Relaxed structures from a DFT study of an O vacancy near the interface of amorphous Hf0.5Zr0.5O2 on amorphous SiO2

They can include metastable forms and reference structures, such as a clean host or a free molecule. Learned potentials proposed many of the starting structures, and made any amorphous part.

A reaction's end (Hf20O149Si35Zr20), relaxed in r2SCAN:
224
Lattice="11 0 0 0 11 0 0 0 24.4819" pbc="T T T"
O 7.053 3.738 0.06
Hf 8.007 7.378 0.124
Si 8 2.415 0.187
Zr 3.276 10.772 0.266
O 0.754 8.699 0.468
O 1.187 3.31 0.559
O 7.033 1.3 0.932
Hf 4.297 7.593 0.938
O 9.304 2.835 1.095
Zr 10.603 4.683 1.166
O 6.213 8.001 1.207
O 1.558 0.285 1.301
Hf 10.777 10.313 1.258
O 9.047 8.769 1.354
O 8.67 5.922 1.53
Zr 7.273 10.137 1.472
O 3.969 0.89 1.906
O 3.379 9.267 1.939
O 9.076 0.19 1.99
Zr 2.229 2.155 2.094
O 0.621 5.954 2.318
O 4.209 3.366 2.513
O 3.413 6.711 2.521
Hf 5.676 1.962 2.742
O 5.853 10.823 2.949
O 0.23 1.651 3.017
O 7.386 3.033 3.002
O 0.214 9.133 2.952
Hf 9.268 1.944 3.119
O 9.803 4.181 3.241
Hf 7.86 5.014 3.232
Hf 1.665 7.683 3.296
O 7.535 9.122 3.269
O 1.702 3.631 3.446
Zr 9.341 8.267 3.378
Zr 3.716 10.488 3.56
Zr 3.917 5.03 3.704
O 5.93 5.485 3.673
O 2.557 1.061 3.975
O 8.199 0.629 4.367
Zr 0.358 5.059 4.384
O 8.347 6.666 4.362
O 10.936 7.178 4.476
O 2.712 8.812 4.581
O 5.339 1.719 4.676
O 2.175 6.043 4.679
Zr 6.72 10.087 4.872
Hf 1.123 2.05 5.019
O 9.993 2.386 5.218
O 9.221 9.124 5.294
O 4.718 10.17 5.257
O 3.858 3.904 5.407
O 7.625 4.427 5.459
O 6.166 8.16 5.501
O 0.29 0.214 5.64
O 4.45 6.311 5.666
Zr 6.5 6.205 5.756
O 1.24 3.92 5.882
Zr 9.211 0.399 6.105
O 10.159 5.363 6.088
Hf 4.137 8.383 6.216
Zr 9.798 7.379 6.272
Hf 4.442 2.208 6.401
Zr 9.058 3.667 6.628
O 2.415 1.646 6.665
Hf 2.732 5.189 6.67
O 7.31 10.668 6.733
O 8.051 6.776 7.147
O 8.376 1.862 7.217
O 0.446 8.082 7.238
Zr 0.907 10.131 7.17
O 2.837 9.728 7.379
O 3.127 7.043 7.539
O 4.877 0.565 7.586
O 5.897 2.905 7.661
O 9.866 10.334 7.776
O 3.404 3.712 8.015
O 5.101 8.731 7.967
O 0.015 3.031 8.124
O 1.202 5.542 8.099
O 5.792 5.758 8.168
Zr 6.765 0.988 8.293
Zr 1.835 2.241 8.595
O 8.796 4.255 8.562
O 0.972 0.396 8.726
Hf 1.648 7.431 8.899
Hf 7.743 6.017 9.027
Hf 4.031 10.349 9.03
Hf 5.088 4.007 9.332
Zr 10.819 4.628 9.356
Hf 4.885 7.37 9.425
O 3.362 1.28 9.595
O 9.68 6.441 9.589
O 8.43 1.125 9.722
O 3.17 8.518 9.724
O 6.06 10.452 9.661
O 0.404 8.906 9.768
Zr 10.131 10.773 9.78
O 6.922 7.589 9.898
O 3.783 5.784 10.013
O 5.957 2.209 10.142
O 6.863 4.619 10.284
O 1.387 3.547 10.403
O 1.084 6.262 10.581
Hf 7.96 2.894 10.677
O 9.057 9.271 10.76
O 9.819 3.697 11.027
O 10.887 0.944 11.133
O 3.985 3.638 11.113
Zr 10.412 7.664 11.089
Zr 7.052 9.375 11.099
O 5.093 8.296 11.365
O 3.904 10.577 11.366
Hf 4.197 1.662 11.496
Hf 2.592 5.073 11.552
Hf 0.272 2.627 12.009
O 7.346 10.938 12.235
Si 4.192 9.287 12.298
O 2.372 1.87 12.437
O 7.831 2.464 12.553
O 0.431 7.698 12.747
O 5.418 1.565 13.024
O 7.323 8.221 13.029
O 1.044 4.349 13.11
O 3.485 5.934 13.086
O 2.94 8.686 13.119
Si 6.988 1.208 13.16
Si 8.568 7.082 13.238
O 5.264 9.704 13.475
Si 1.855 1.406 13.938
O 0.32 1.868 13.864
O 7.796 5.869 14.07
O 1.996 10.839 14.116
Si 6.235 8.632 14.209
Si 0.075 7.564 14.317
O 9.684 4.153 14.396
Si 4.343 6.05 14.443
O 9.48 7.81 14.448
O 5.418 7.28 14.479
Si 2.336 9.331 14.491
Si 0.272 4.554 14.577
O 7.44 0.905 14.68
O 5.047 4.599 14.652
O 0.458 6.119 14.899
O 2.8 2.155 14.992
O 1.003 8.644 15.068
Si 8.4 4.827 15.154
O 7.076 9.359 15.384
O 7.232 3.846 15.749
O 3.443 9.285 15.666
O 3.514 6.32 15.83
Si 7.674 10.827 15.84
O 0.721 3.825 15.945
Si 5.623 3.91 16.007
O 4.99 2.445 16.321
O 9.223 10.892 16.339
Si 3.446 1.99 16.462
O 9.015 5.582 16.451
O 3.187 0.501 16.998
O 0.357 1.377 16.968
O 6.832 0.246 17.149
Si 3.401 9.925 17.148
Si 0.945 2.893 17.238
O 5.091 4.807 17.271
Si 4.265 6.216 17.272
Si 10.039 0.612 17.548
O 2.551 2.892 17.473
O 5.431 7.314 17.51
O 4.789 9.768 17.889
Si 8.939 5.712 18.047
O 2.361 9.099 18.071
Si 6.198 10.345 18.308
O 9.192 1.753 18.359
O 3.177 6.527 18.433
O 7.664 6.513 18.522
O 0.225 3.402 18.604
O 10.233 6.508 18.58
Si 6.476 7.519 18.728
O 7.074 9.027 18.661
O 10.382 10.509 18.687
O 8.767 4.277 18.755
Si 2.604 7.891 19.136
Si 9.73 3.066 19.154
O 6.005 0.25 19.611
O 1.223 7.546 19.826
Si 10.678 7.192 19.966
O 5.85 7.167 20.182
Si 9.906 10.171 20.201
O 3.592 8.409 20.329
O 9.889 8.563 20.337
O 8.44 10.743 20.564
Si 7.039 0.503 20.805
O 9.684 2.887 20.778
O 7.228 2.09 20.909
O 10.456 6.146 21.195
Si 4.679 7.589 21.21
O 10.941 10.892 21.231
Si 8.37 2.87 21.734
O 3.914 6.306 21.836
O 7.803 4.339 22.085
O 6.334 10.991 22.157
O 5.363 8.532 22.36
Si 0.437 0.336 22.696
O 1 1.876 22.7
Si 10.644 6.603 22.742
O 1.029 7.514 22.665
O 5.195 4.24 22.772
O 2.588 4.126 22.892
Si 3.87 5.157 22.992
O 1.734 10.286 23.035
Si 6.101 9.751 23.129
O 8.559 2.088 23.163
Si 6.688 4.65 23.231
O 9.406 7.473 23.244
Si 1.955 2.823 23.631
O 6.773 6.189 23.622
Si 1.595 8.676 23.6
O 10.763 5.379 23.813
O 10.423 0.027 23.887
O 7.477 9.351 23.893
O 3.172 8.606 23.985
O 3.074 1.824 24.26
O 3.926 5.915 24.416
O 5.244 10.287 24.419

A reaction's end (H2Hf20O149Si35Zr20), relaxed in HSE06:
226
Lattice="11 0 0 0 11 0 0 0 24.4819" pbc="T T T"
O 7.045 3.72 0.07
Hf 8.014 7.375 0.14
Si 7.999 2.406 0.196
Zr 3.292 10.769 0.271
O 0.755 8.713 0.474
O 1.187 3.299 0.565
O 7.037 1.289 0.938
Hf 4.309 7.595 0.938
O 9.3 2.833 1.101
Zr 10.603 4.672 1.162
O 6.222 8.009 1.215
O 1.584 0.267 1.306
Hf 10.789 10.322 1.28
O 9.037 8.762 1.374
O 8.688 5.905 1.534
Zr 7.276 10.126 1.484
O 3.972 0.893 1.912
O 3.419 9.279 1.926
O 9.064 0.174 1.986
Zr 2.218 2.127 2.096
O 0.638 5.909 2.313
O 4.202 3.377 2.543
O 3.425 6.706 2.518
Hf 5.665 1.961 2.746
O 0.211 9.107 2.95
O 5.856 10.819 2.948
O 0.213 1.582 2.996
O 7.382 3.024 3.007
Hf 9.263 1.922 3.116
O 9.808 4.163 3.237
Hf 7.877 4.998 3.234
Hf 1.661 7.653 3.293
O 7.543 9.132 3.284
O 1.644 3.562 3.448
Zr 9.342 8.272 3.392
Zr 3.719 10.479 3.551
Zr 3.959 5.046 3.718
O 5.948 5.499 3.673
O 2.547 1.034 3.962
O 8.204 0.608 4.375
Zr 0.375 5.026 4.364
O 8.346 6.67 4.354
O 10.938 7.144 4.45
O 2.719 8.795 4.551
O 5.327 1.7 4.673
O 2.189 6.012 4.661
Zr 6.71 10.087 4.866
Hf 1.119 2.026 5.008
O 9.991 2.363 5.205
O 4.715 10.145 5.235
O 9.255 9.093 5.296
O 3.861 3.897 5.398
O 7.625 4.434 5.445
O 6.169 8.162 5.497
O 0.28 0.201 5.645
Zr 6.522 6.225 5.737
O 4.474 6.296 5.66
O 1.242 3.904 5.869
O 10.159 5.333 6.039
Zr 9.207 0.391 6.11
Zr 9.811 7.34 6.246
Hf 4.128 8.363 6.206
Hf 4.439 2.2 6.4
Zr 9.052 3.653 6.588
O 2.416 1.634 6.654
Hf 2.725 5.163 6.665
O 7.32 10.658 6.717
O 8.068 6.767 7.133
O 8.373 1.856 7.204
O 0.424 8.071 7.225
Zr 0.892 10.108 7.155
O 2.821 9.699 7.366
O 3.098 7.022 7.508
O 4.882 0.544 7.573
O 5.901 2.873 7.657
O 9.875 10.334 7.769
O 3.41 3.684 8.005
O 5.088 8.696 7.957
O 0.045 3.001 8.121
O 1.187 5.527 8.097
O 5.808 5.743 8.176
Zr 6.766 0.958 8.277
O 8.845 4.272 8.488
Zr 1.842 2.201 8.579
O 0.986 0.356 8.711
Hf 1.637 7.423 8.895
Hf 7.761 5.989 9.01
Hf 4.026 10.32 9.007
Hf 5.109 3.982 9.32
Zr 10.827 4.59 9.334
Hf 4.903 7.351 9.433
O 3.36 1.248 9.585
O 9.682 6.389 9.614
O 6.058 10.414 9.634
O 8.418 1.053 9.702
O 3.18 8.485 9.714
O 0.376 8.86 9.775
Zr 10.148 10.706 9.774
O 6.927 7.547 9.916
O 3.842 5.743 10.014
O 5.959 2.164 10.126
O 6.914 4.55 10.242
O 1.398 3.522 10.388
O 1.159 6.262 10.577
Hf 7.956 2.804 10.678
O 9.045 9.239 10.747
O 9.826 3.577 10.96
O 10.892 0.877 11.119
O 3.998 3.6 11.092
Zr 10.399 7.612 11.128
Zr 7.058 9.364 11.07
O 5.108 8.302 11.381
O 3.896 10.554 11.356
Hf 4.2 1.63 11.482
Hf 2.618 5.045 11.525
H 10.527 5.622 11.946
Hf 0.297 2.562 11.975
H 9.829 5.873 12.205
O 7.298 10.92 12.215
Si 4.191 9.283 12.306
O 2.377 1.833 12.439
O 7.826 2.425 12.558
O 0.399 7.854 12.772
O 5.407 1.559 13.023
O 1.03 4.308 13.085
O 3.477 5.918 13.074
O 7.304 8.285 13.069
O 2.953 8.681 13.147
Si 6.966 1.181 13.159
Si 8.556 7.208 13.331
O 5.228 9.729 13.502
O 0.317 1.847 13.845
Si 1.849 1.387 13.941
O 7.831 5.948 14.123
O 1.974 10.822 14.134
Si 6.191 8.662 14.235
Si 0.081 7.62 14.333
O 9.657 4.158 14.376
Si 4.326 6.059 14.429
Si 0.249 4.548 14.537
O 5.397 7.291 14.463
O 9.495 7.904 14.517
Si 2.357 9.33 14.52
O 5.039 4.619 14.65
O 7.428 0.876 14.672
O 0.416 6.125 14.801
O 2.785 2.14 14.997
O 1.056 8.614 15.132
Si 8.406 4.851 15.17
O 7.037 9.362 15.421
O 3.461 9.329 15.699
O 7.217 3.892 15.752
O 3.496 6.335 15.813
O 0.703 3.85 15.917
Si 7.647 10.829 15.858
Si 5.608 3.942 16.01
O 4.961 2.486 16.331
O 9.189 10.905 16.372
Si 3.421 2.014 16.472
O 9.065 5.55 16.471
O 3.169 0.534 17.034
O 0.317 1.415 16.96
O 6.791 0.265 17.149
Si 0.91 2.927 17.219
Si 3.386 9.959 17.183
O 5.078 4.848 17.264
Si 4.237 6.243 17.259
O 2.514 2.924 17.461
O 5.379 7.359 17.51
Si 10.014 0.646 17.56
O 4.756 9.81 17.951
Si 8.925 5.73 18.057
O 2.346 9.117 18.088
Si 6.18 10.374 18.325
O 9.168 1.791 18.362
O 3.141 6.538 18.412
O 7.627 6.541 18.429
O 0.187 3.446 18.578
O 10.197 6.541 18.609
Si 6.451 7.543 18.706
O 7.048 9.049 18.661
O 10.384 10.561 18.705
O 8.737 4.316 18.799
Si 2.593 7.897 19.137
Si 9.707 3.1 19.159
O 6.021 0.287 19.621
O 1.216 7.551 19.83
Si 10.672 7.216 19.986
O 5.857 7.169 20.166
Si 9.918 10.201 20.214
O 3.592 8.39 20.328
O 9.901 8.597 20.345
O 8.451 10.766 20.571
Si 7.05 0.516 20.818
O 9.678 2.904 20.781
O 7.228 2.1 20.94
O 10.455 6.171 21.213
Si 4.689 7.579 21.202
O 10.95 10.907 21.251
Si 8.376 2.88 21.752
O 3.934 6.291 21.826
O 7.81 4.344 22.11
O 6.345 10.974 22.154
O 5.371 8.521 22.353
Si 0.456 0.344 22.712
O 1.023 1.879 22.704
O 1.03 7.525 22.682
O 5.204 4.237 22.781
Si 10.65 6.613 22.762
O 2.605 4.12 22.907
Si 3.882 5.155 22.993
O 1.748 10.291 23.045
Si 6.107 9.739 23.127
O 8.568 2.095 23.175
Si 6.691 4.644 23.251
O 9.41 7.474 23.262
Si 1.968 2.822 23.645
Si 1.598 8.686 23.612
O 6.778 6.176 23.655
O 10.771 5.387 23.827
O 10.451 0.042 23.907
O 7.473 9.343 23.904
O 3.171 8.612 23.998
O 3.075 1.82 24.282
O 3.934 5.926 24.405
O 5.241 10.285 24.401

A reaction's end (H2Hf20O149Si35Zr20), relaxed in HSE06:
226
Lattice="11 0 0 0 11 0 0 0 24.4819" pbc="T T T"
O 7.063 3.657 0.107
Si 8.041 2.348 0.204
Hf 8.058 7.346 0.159
Zr 3.29 10.715 0.275
O 0.79 8.627 0.46
O 1.22 3.272 0.563
O 7.082 1.208 0.918
Hf 4.351 7.574 0.947
O 9.354 2.785 1.084
Zr 10.64 4.664 1.153
O 1.572 0.218 1.331
O 8.745 5.742 1.347
O 6.272 7.994 1.276
Hf 10.808 10.21 1.258
O 9.065 8.686 1.456
Zr 7.349 10.075 1.533
O 3.985 0.831 1.891
O 3.438 9.238 1.918
O 9.155 0.158 2.008
Zr 2.262 2.114 2.082
O 4.223 3.289 2.435
O 0.623 5.928 2.351
O 3.42 6.68 2.495
Hf 5.705 1.901 2.667
O 7.435 2.924 2.931
O 5.889 10.796 2.92
O 0.311 1.694 3.043
Hf 7.853 4.912 3.027
O 0.266 9.078 2.987
Hf 9.344 1.919 3.121
O 9.829 4.16 3.215
Hf 1.695 7.619 3.332
O 1.815 3.653 3.417
O 5.908 5.42 3.449
O 7.665 9.24 3.392
Zr 3.722 10.455 3.545
Zr 3.891 4.941 3.599
Zr 9.424 8.292 3.581
O 2.619 1.063 3.968
O 8.271 6.638 4.049
O 8.317 0.625 4.42
Zr 0.37 5.047 4.389
O 5.462 1.696 4.635
O 10.983 7.119 4.577
O 2.784 8.787 4.552
O 2.235 6.009 4.663
Zr 6.725 10.22 4.882
Hf 1.188 2.075 5.01
O 10.039 2.436 5.223
O 7.585 4.421 5.247
O 4.727 10.226 5.227
O 3.956 3.924 5.35
Zr 6.596 6.325 5.4
O 6.199 8.28 5.412
O 9.35 8.976 5.508
O 0.355 0.251 5.642
O 4.579 6.339 5.642
O 1.315 3.94 5.854
O 10.142 5.31 6.08
Zr 9.311 0.421 6.159
Hf 4.22 8.41 6.205
Hf 4.537 2.227 6.331
Zr 8.922 3.706 6.491
O 2.518 1.685 6.63
Hf 2.841 5.222 6.626
Zr 9.925 7.287 6.6
O 7.415 10.679 6.747
O 7.896 6.638 6.985
Zr 1.051 10.136 7.125
O 8.471 1.878 7.239
O 0.703 8.137 7.231
O 2.99 9.841 7.234
O 4.99 0.62 7.536
O 6.041 2.905 7.591
O 3.236 7.056 7.556
O 10.022 10.378 7.8
O 3.522 3.734 7.964
O 1.31 5.512 8.046
O 5.165 8.76 7.972
O 0.116 2.977 8.138
Zr 6.864 0.973 8.269
O 8.876 4.338 8.425
Zr 1.928 2.269 8.543
O 5.686 5.757 8.496
O 1.192 0.338 8.735
O 9.842 6.809 8.687
Hf 4.046 10.438 8.948
Hf 7.787 6.046 8.989
Hf 1.741 7.356 8.979
Zr 10.812 4.638 9.189
Hf 5.238 3.894 9.251
Hf 4.858 7.431 9.419
O 3.496 1.407 9.562
O 3.154 8.714 9.626
O 6.086 10.477 9.623
O 8.492 1.019 9.723
O 0.41 8.819 9.825
Zr 10.262 10.699 9.785
O 6.938 7.608 9.923
O 6.041 2.152 10.127
O 3.325 6.214 10.114
O 7.016 4.491 10.2
O 1.45 3.558 10.356
O 0.778 6.143 10.518
H 8.991 5.98 10.617
Hf 8.037 2.791 10.684
O 9.025 9.251 10.712
Zr 10.227 7.564 10.828
O 9.875 3.605 10.875
O 4.062 3.798 10.995
Zr 7.022 9.424 11.02
O 10.984 0.893 11.107
O 5.08 8.409 11.35
O 3.915 10.706 11.36
Hf 4.228 1.774 11.474
Hf 2.515 5.085 11.512
Hf 0.32 2.627 11.902
Si 4.139 9.388 12.254
O 7.283 10.877 12.295
O 2.426 2.012 12.439
H 8.832 6.556 12.392
O 7.924 2.382 12.565
O 0.073 7.723 12.591
O 5.458 1.656 12.993
O 0.903 4.379 13.042
O 2.862 8.741 13.013
O 3.394 5.862 13.133
O 7.199 8.208 13.128
Si 6.993 1.196 13.17
O 5.126 9.772 13.517
Si 8.302 7.122 13.647
O 0.316 1.901 13.785
Si 1.853 1.486 13.903
O 2.037 10.919 14.032
Si 10.98 7.614 14.186
Si 6.056 8.692 14.253
O 9.547 4.215 14.36
Si 2.283 9.395 14.394
Si 0.154 4.591 14.501
O 7.624 5.94 14.49
Si 4.244 6.03 14.48
O 5.248 7.329 14.492
O 9.409 7.882 14.531
O 7.379 0.911 14.709
O 5.029 4.623 14.727
O 0.352 6.172 14.768
O 0.914 8.715 14.87
O 2.744 2.215 15.008
Si 8.347 4.745 15.331
O 6.942 9.39 15.418
O 3.305 9.301 15.641
O 7.159 3.782 15.887
O 0.632 3.881 15.871
O 3.411 6.273 15.866
Si 7.597 10.842 15.874
Si 5.541 3.905 16.091
O 4.871 2.458 16.405
O 9.148 10.89 16.367
Si 3.319 2.012 16.498
O 9.137 5.341 16.596
O 0.22 1.461 16.927
O 3.01 0.515 16.99
Si 3.303 9.945 17.124
O 6.8 0.282 17.198
Si 0.809 2.97 17.189
O 5.019 4.821 17.339
Si 4.145 6.195 17.313
O 2.407 2.932 17.472
Si 9.943 0.671 17.554
O 5.245 7.356 17.561
O 4.724 9.872 17.803
Si 8.887 5.706 18.137
O 2.347 9.072 18.085
O 9.087 1.824 18.34
O 7.565 6.558 18.256
Si 6.119 10.378 18.325
O 0.075 3.502 18.538
O 3.042 6.468 18.462
O 10.135 6.567 18.651
Si 6.391 7.515 18.69
O 6.95 9.033 18.672
O 10.347 10.604 18.704
O 8.647 4.354 18.977
Si 9.633 3.105 19.183
Si 2.572 7.871 19.16
O 5.944 0.258 19.646
O 1.178 7.609 19.856
Si 10.64 7.243 20.015
O 5.882 7.085 20.167
Si 9.886 10.221 20.213
O 3.626 8.336 20.315
O 9.851 8.617 20.351
O 8.413 10.784 20.541
Si 7.002 0.503 20.823
O 9.66 2.832 20.791
O 7.184 2.088 20.959
O 10.44 6.173 21.216
Si 4.719 7.524 21.205
O 10.932 10.898 21.251
Si 8.361 2.836 21.768
O 3.957 6.246 21.835
O 7.834 4.307 22.157
O 6.347 10.937 22.17
O 5.42 8.47 22.34
O 1.065 7.491 22.646
Si 0.458 0.302 22.715
O 1.027 1.837 22.714
O 5.231 4.201 22.815
Si 10.688 6.58 22.767
O 2.636 4.073 22.907
Si 3.905 5.116 23.012
O 1.752 10.244 23.038
Si 6.129 9.694 23.142
O 8.573 2.033 23.173
Si 6.715 4.608 23.299
O 9.46 7.447 23.292
Si 1.983 2.781 23.644
Si 1.631 8.633 23.596
O 6.789 6.142 23.703
O 10.861 5.349 23.803
O 7.499 9.311 23.924
O 10.455 10.971 23.904
O 3.2 8.565 23.984
O 3.08 1.768 24.281
O 3.955 5.897 24.418
O 5.229 10.215 24.394
